Computed values

- a free-standing (011) film of 16 cation layers cut from polar orthorhombic (Pca21) Hf0.5Zr0.5O2, polar axis c, Hf and Zr in alternate planes, bare: r2SCAN+rVV10 (remark: this method missed its lab check; it may have no barrier to the lower form; only metastable) relative change in interlayer spacing from the bulk value for cation layers 13 and 14 (layer 1 at the positive face of the polarisation) -4.4 %, relative change in interlayer spacing from the bulk value for cation layers 14 and 15 (layer 1 at the positive face of the polarisation) 10.2 %, relative change in interlayer spacing from the bulk value for cation layers 15 and 16 (layer 1 at the positive face of the polarisation) -16.1 %